Computed values

At the rev-vdW-DF2 level, an ordered monolayer of the thiol C7H8S (R-SH → RS* + ½ H2, R = benzyl) on Cu(111) (clean surface) (2-molecule cell, 5.21 molecules/nm²) (remark: not checked against measurements; without the metal adatoms that real thiolates bind) shows a ΔE_rxn per molecule (vs uncoated surface + gas, negative if favourable) of -1.26 eV and a monolayer formation energy per unit area from the uncoated surface and the gas (negative if favourable) of -6.6 eV/nm².
According to rev-vdW-DF2, an ordered monolayer of the phosphonic acid C6H6F9O3P (R-PO(OH)2 → RPO3H* + H*, R = 1H,1H,2H,2H-perfluorohexyl, H* on a surface anion) on Al2O3(0001) (α phase, clean surface) (2-molecule cell, 2.04 molecules/nm²) (remark: not checked against measurements; protons moved, so the layer isn't quite the equation's product; includes a rearrangement of the surface) has a ΔE_rxn per molecule (vs uncoated surface + gas, negative if favourable) of -4.54 eV and a monolayer formation energy per unit area from the uncoated surface and the gas (negative if favourable) of -9.3 eV/nm².